Computed values

CaV2O4 (space group Pnma), element: V; PBEsol+U+V; mean U_LR 5.97 eV; mean linear-response V (metal–ligand) 1.10 eV; d-state share of the valence band edge calculated with PBEsol+U+V 48 %